[r2SCAN] Nb2S5 (space group C2, no. 5), (100) slab, slab thickness = 15.6 Å: E_surf = 0.23 J/m²
[r2SCAN+rVV10] Au2Ag (space group P-3m1, no. 164), (0001) slab, slab thickness = 7.0 Å (remark: doubtful: it includes the strain energy of another functional's geometry): E_surf = 1.03 J/m²